OH-terminated α-quartz SiO2(0001) (9.7 geminal silanols/nm²), etch step (*O)2SiF(OH) + HF(g) → (*O)SiF2(OH) + *OH (HF breaking the Si-O back bond), 1.44 nm² cell by r²SCAN+rVV10 (remark: this method missed its lab check on barriers) => Ea from the adsorbed state 1.63 eV, energy of the TS referenced to the separated reactants 1.06 eV, reverse activation energy 1.19 eV
Cl-terminated Si(111), reaction GeCl2(g) + Cl* → GeCl3* (insertion in a surface bond) at a surface Si atom, 1.15 nm² cell by HSE06-D3(BJ)//r²SCAN+rVV10 with a ωB97M-V cluster correction (remark: not checked against measurements) => activation energy Ea measured from the adsorbed state 1.71 eV, E(TS) − E(separated reactants) 1.34 eV, reverse activation energy 0.76 eV, overall ΔE‡ (greatest rise from any state to any that follows it) 1.71 eV